Mg3 Se2 Te1 [Cc, #9], In on the Mg site (In(Mg)) | the study of a defect in HSE06 (with r2SCAN+rVV10's lattice and size correction) | defect's acceptor level by HSE06, above the valence-band top 2.74 eV | defect's deepest level by HSE06, from the nearer band edge 0.68 eV | In's donor level below the conduction-band bottom, by HSE06 0.68 eV
Be3 Te4 Zn1 [P-43m, #215], Br on the Te site (Br(Te)) | the study of a defect in HSE06 (with r2SCAN's lattice and size correction) | defect's acceptor level by HSE06, above the valence-band top 1.98 eV | defect's deepest level by HSE06, from the nearer band edge 0.71 eV | Br's donor level below the conduction-band bottom, by HSE06 0.71 eV
ordered ZnTe0.25Se0.75 [R3m, #160], Co on the Zn site (Co(Zn)) | the study of a defect in HSE06 (in r2SCAN+rVV10's lattice) | defect's acceptor level by HSE06, above the valence-band top 1.51 eV | defect's deepest level by HSE06, from the nearer band edge 0.05 eV
beta-ZrNI, H in an interstitial position (H(i)) | the study of a defect in HSE06 (with r2SCAN+rVV10's lattice and size correction) | defect's acceptor level by HSE06, above the valence-band top 1.10 eV | defect's deepest level by HSE06, from the nearer band edge 0.41 eV | interstitial hydrogen's donor level below the conduction-band bottom, by HSE06 0.41 eV | formation energy of interstitial H⁺ at the valence-band top, from H2 gas, by HSE06 0.28 eV